[ωB97X-D3(BJ)] gas-phase ligand exchange PtH2(CH3)Cp + SiH4 → PtH3Cp + SiH3CH3: distance between the Pt and C atoms of the reacting bond in the first reactant = 2.06 Å, Pt-C Mayer BO (reacting bond, reactant 1) = 0.91, q(Pt) (Hirshfeld, reactant 1) = 0.34 e, r(Si-H) for the reacting bond of reactant 2 = 1.48 Å, Si-H Mayer BO (reacting bond, reactant 2) = 0.96, silicon partial charge in reactant 2 (Hirshfeld scheme) = 0.29 e
[ωB97X-D3(BJ)] transition state of the gas-phase protolysis PtH(CH3)2Cp + H2 → PtH2(CH3)Cp + CH4, singlet-state reaction: breaking platinum–carbon bond distance = 2.24 Å, MBO(Pt–C) for the breaking bond = 0.57, breaking H-H bond distance = 1.03 Å, Mayer bond order of the scissile H–H bond = 0.38, length of the forming Pt–H bond = 1.69 Å, Mayer bond index for the forming Pt-H bond = 0.48
[ωB97X-D3(BJ)] product complex of the gas-phase ligand exchange PtH2(CH3)Cp + AlH3 → PtH3Cp + AlH2(CH3), singlet spin state: interatomic distance R(Pt-C) for the bond cleaved during the reaction = 3.83 Å, Mayer bond index of the Pt-C bond that the reaction cleaves = 0.00, interatomic distance R(Al-H) for the bond cleaved during the reaction = 3.67 Å, Mayer bond index of the Al-H bond that the reaction cleaves = 0.00, r_Pt–H (bond formed during the reaction) = 1.55 Å, Mayer bond order for the platinum–hydrogen bond established in the course of the reaction = 0.83
[ωB97X-D3(BJ)] transition state of the gas-phase silylation Pt(CH3)2(cod) + SiHCl3 → Pt(SiCl3)(CH3)(cod) + CH4, singlet path, step 1 of 2; cod: 1,5-cyclooctadiene: interatomic distance R(Pt-C) for the bond cleaved during the reaction = 2.07 Å, Mayer bond index of the Pt-C bond that the reaction cleaves = 0.96, interatomic distance R(H-Si) for the bond cleaved during the reaction = 1.54 Å, Mayer bond index of the H-Si bond that the reaction cleaves = 0.76, r_Pt–Si (bond formed during the reaction) = 2.75 Å, Mayer bond order for the platinum–silicon bond established in the course of the reaction = 0.27